r2SCAN on HSE06 geometries gives the S<sub>O</sub>–S<sub>O</sub> pair in monoclinic hafnium oxide [P2<sub>1</sub>/c] (charge +1, spin 1/2, on the O site with 3 Hf at a mean 2.08 Å and the O site with 3 Hf at a mean 2.08 Å, about C1 symmetry, nucleus: Hf with 6 O at 2.04 to 2.26 Å and 1 S at 2.60 Å, 2.6 Å from the atom with the most spin) (remark: this charge is never the stable one; the isotropic part lacks core polarization) an A<sub>iso</sub>(¹⁷⁷Hf) of -8.44 MHz and a ¹⁷⁷Hf dipolar HFC A<sub>dip</sub> (A∥ = A<sub>iso</sub> + 2A_dip) of -0.38 MHz.

HSE06 hybrid DFT gives the Hf<sub>Si</sub>–Sn<sub>Si</sub> pair in alpha-quartz silica [P3<sub>2</sub>21] (charge +1, spin 1/2, about C1 symmetry, nucleus: Hf with 6 O at 1.89 to 2.76 Å, part of the defect, 2.28 Å from the atom with the most spin) (remark: the isotropic part lacks core polarization) an A<sub>iso</sub>(¹⁷⁷Hf) of -20.4 MHz and a ¹⁷⁷Hf dipolar HFC A<sub>dip</sub> (A∥ = A<sub>iso</sub> + 2A_dip) of -0.36 MHz.

HSE06 hybrid DFT gives the Ca<sub>Y</sub>–Hf<sub>Y</sub> pair in cubic yttrium oxide [Ia-3] (charge -1, spin 1/2, on the Y site with 6 O at a mean 2.28 Å and the Y site with 6 O at a mean 2.28 Å, about C1 symmetry, nucleus: Hf with 6 O at 2.06 to 2.20 Å, part of the defect, 3.53 Å from the atom with the most spin) (remark: hardly checked against measurements for such a metal; the isotropic part lacks core polarization) an A<sub>iso</sub>(¹⁷⁷Hf) of 10.0 MHz and a ¹⁷⁷Hf dipolar HFC A<sub>dip</sub> (A∥ = A<sub>iso</sub> + 2A_dip) of 0.14 MHz.

PBEsol on HSE06 geometries gives the N<sub>O</sub>–Y<sub>Hf</sub> pair in hafnon (hafnium silicate) (charge 0, spin 1, about Cs symmetry, nucleus: Hf with 7 O at 2.04 to 2.30 Å and 1 N at 2.23 Å, 2.23 Å from the atom with the most spin) (remark: the isotropic part lacks core polarization) an A<sub>iso</sub>(¹⁷⁷Hf) of -14.2 MHz and a ¹⁷⁷Hf dipolar HFC A<sub>dip</sub> (A∥ = A<sub>iso</sub> + 2A_dip) of -0.53 MHz.

r2SCAN on HSE06 geometries predicts that the La<sub>Zr</sub>–Sr<sub>Hf</sub> pair in ordered Hf<sub>0.5</sub>Zr<sub>0.5</sub>O<sub>2</sub> [Pc] (polar orthorhombic phase, Hf and Zr in alternate (001) planes, charge 0, spin 1/2, about C1 symmetry, nucleus: Hf with 7 O at 2.06 to 2.23 Å, 3.19 Å from the atom with the most spin) (remark: the defect's images may have set the spin's place; the isotropic part lacks core polarization) has an A<sub>iso</sub>(¹⁷⁷Hf) of -10.0 MHz and a ¹⁷⁷Hf dipolar HFC A<sub>dip</sub> (A∥ = A<sub>iso</sub> + 2A_dip) of -0.38 MHz.